DFT results

We ran WC on C2 Ge1 Sn1 Y6 (space group Fm-3m) and found that its volume is 22 Å³/atom.
When La1 Sc1 Se3 (space group Pnma) is calculated with PBEsol, the volume is 25 Å³/atom.
When C2 Lu3 (space group P-3m1) is calculated with MS-B86bl, the volume is 19 Å³/atom.
When Ge1 Li2 Se2 Te1 (space group Imm2) (-1.5% biaxial strain parallel to (001)) is calculated with PBEsol, the volume is 25 Å³/atom.